At the HSE06 level, a molybdenum atom occupying an aluminum lattice site (MoAl) in α-AlF₃ (R-3c, #167) shows a closest molybdenum–fluorine distance, charge state 0 of 2.01 Å, a displacement of Mo from the lattice site in charge state 0 of 0.00 Å, a closest molybdenum–fluorine distance, charge state -1 of 2.07 Å and a displacement of Mo from the lattice site in charge state -1 of 0.01 Å.